DFT results

According to PET-OMAD-S+D3(BJ) (machine-learned potential), BiSbSeTe₂ in C2/m ((100) plane strained biaxially by -0.8%) has a strain-induced change in total energy of 0.707 meV atom⁻¹ and a half-trace of the in-plane stress tensor (compression negative) of -0.481 GPa.
At the PET-OMat-S (machine-learned potential) level, ordered Cd₀.₅Zn₀.₅S in Pm (under biaxial strain of +1.5% in the (001) plane, other dimensions fixed) shows a strain-induced change in total energy of 4.312 meV atom⁻¹ and a half-trace of the in-plane stress tensor (compression negative) of 1.930 GPa.
At the DFT-PBE level, SrBaOS in R3m shows a Debye characteristic temperature from elastic data of 250.9 K.
According to Tersoff (force field), ordered Si₀.₃₇₅Ge₀.₆₂₅ in P4̄3m (under biaxial strain of +1% in the (001) plane, other dimensions fixed) has a lowest q = 0 optical phonon frequency ν_opt (minus sign if imaginary) of 167.9 cm⁻¹.
At the r²SCAN+D3(BJ) level, TiSn₃Se₈ (titanium tin selenide) in C2/m ((100) plane strained biaxially by -1%) shows an a of 25.57 Å, a b lattice parameter of 3.725 Å, a lattice parameter c of 6.521 Å, a mass per unit volume of 5.714 g/cm³, an average nearest-neighbor distance ⟨dNN⟩ of 2.647 Å and a shortest Sn–neighbor distance in the first coordination shell of 2.684 Å.
At the PET-OMat-S (machine-learned potential) level, Si₂CSn in Pmm2 shows an isotropic shear modulus μ (Hill approximation) of 27.72 GPa, an E_VRH of 75.44 GPa, a ν (Hill average) of 0.361, a theoretical Vickers hardness (Hv, empirical model) of 4.186 GPa, a longitudinal sound velocity vl (polycrystalline) of 5.414 km/s and a transverse sound velocity vt of the polycrystalline aggregate of 2.528 km/s.
At the DFT-r2SCAN level, chalcopyrite silver indium ditelluride shows a lowest q = 0 optical phonon frequency ν_opt (minus sign if imaginary) of 29.45 cm⁻¹.
According to AM05, MnNi₂Si (manganese nickel silicide) in Fm3̄m has a total magnetic moment per atom of 0.9 μ_B/atom.
According to DFT-PBE, Co₂In₂Al intermetallic in Cmce has a total magnetic moment per atom of 0.3 μ_B/atom.
At the HSE06@PBE level, YAlN₂ (yttrium aluminum nitride) in Cm (Pm atomic arrangement with 50% mixed pairs) shows a theoretical electronic band gap of 2.9 eV.
At the MACE-MPA-0 (machine-learned potential) level, NiAgCu₂ intermetallic in P4/mmm shows an isotropic shear modulus μ (Hill approximation) of 48.00 GPa, an E_VRH of 128.1 GPa, a C11 of 169.3 GPa, a C12 of 103.1 GPa, a C13 of 116.9 GPa and a C33 of 149.3 GPa.
According to DFT-PBE, wurtzite GaAs in P63mc (+1.2% uniaxial strain along [11-20]) has a mean ε_trans of -0.262 %.
At the DFT-PBEsol level, Ni₃PtGeSi₃ in Pm (at 8 GPa) shows an a of 5.200 Å, a b lattice parameter of 3.397 Å, a lattice parameter c of 5.631 Å, a mass per unit volume of 8.814 g/cm³, an average nearest-neighbor distance ⟨dNN⟩ of 2.293 Å and a shortest Ni–neighbor distance in the first coordination shell of 2.266 Å.
According to MACE-MPA-0 (machine-learned potential), lutetium disilicide in P6/mmm (under biaxial strain of +1.5% in the (0001) plane, other dimensions fixed) (remark: without LO-TO splitting) has an ω_max(Γ) of 394 cm⁻¹.
At the DFT-PBEsol level, BaSnO₂ (barium tin oxide) in P4mm (remark: doubtful: it includes the strain energy of another functional's geometry) shows a formation enthalpy of -1.9 eV atom⁻¹.
At the PET-MAD-S 1.6+D3(BJ) (machine-learned potential) level, TiHf₂S₃Se₃ in Cm shows a V/N of 23 Å3/atom.
At the DFT (LDA) level, Cs2PdF4 in I4/mmm shows a V/N of 18 Å3/atom.
At the r²SCAN+D3(BJ) level, Cs2HgGeBr6 in P4/mmm (remark: doubtful) shows a N(E) within ~0.4 eV of EF of 0.060 states/eV per atom.
At the DFT-r2SCAN level, LiAsSe₂ in C2/m shows a mass per unit volume of 4.446 g/cm³, an average nearest-neighbor distance ⟨dNN⟩ of 2.483 Å, an a of 7.918 Å, a b lattice parameter of 7.922 Å, a lattice parameter c of 5.733 Å and an interaxial angle β in the conventional cell of 95.09 deg.
According to DFT-r2SCAN, zincblende carborundum has an E − E(Pmma) of -905.7 meV atom⁻¹.
At the EAM (force field) level, CoNi₂Cu intermetallic in C2/m shows a V/N of 11 Å3/atom.
According to DFT-r2SCAN, InGaO₃ (indium gallium oxide) in Cm (+1% [010] uniaxial strain) has a me* of 0.21 mₑ.
According to MACE-MPA-0 (machine-learned potential), RuCo₄Cu intermetallic in C2/m (-2.4% [100] uniaxial strain) has a V/N of 12 Å3/atom.
At the DFT-PBEsol level, Zr₄CAs₄ in I4/mmm ((001) plane strained biaxially by +3%) shows a V/N of 26 Å3/atom.
According to PET-OMAD-S (machine-learned potential), TlTi₅S₈ (thallium titanium sulfide) in C2/m ((001) plane strained biaxially by -2.4%) has a V/N of 17 Å3/atom.
At the mBJ level, CO2 in P6222 (at 3 GPa) (remark: doubtful) shows a mh* (harmonic average over directions) of 2.323 mₑ.
According to DFT-PBEsol, lithium gallium sulfide in R3̄m (remark: doubtful) has a lowest q = 0 optical phonon frequency ν_opt (minus sign if imaginary) of 145.8 cm⁻¹.
At the DFT-r2SCAN level, IrPd₂NiGe₂ (iridium palladium nickel germanide) in P4̄m2 (+2.4% [100] uniaxial strain) shows a N(E) within ~0.2 eV of EF of 0.339 states/eV per atom, a strain-induced change in total energy of 2.748 meV atom⁻¹ and a stress along the uniaxial loading direction (positive for tension) of 2.701 GPa.
At the DFT-PBE level, GeSi₂N₄ in P2₁/m ((001) plane strained biaxially by -1%) shows a theoretical electronic band gap of 3.6 eV.
According to DFT-PBEsol, GeSi₅ in P3m1 has a V/N of 20 Å3/atom.
According to PBE0@PBE, Zn₂Mg₂SeTe₃ in Pmm2 (+1.8% shear, axes [001] and [010]) has a theoretical minimum direct band gap of 2.748 eV.
According to DFT-PBEsol, LiCrS2 in C2/m has a ⟨dNN⟩ (Cr site, 6-fold coordination) of 2.378 Å.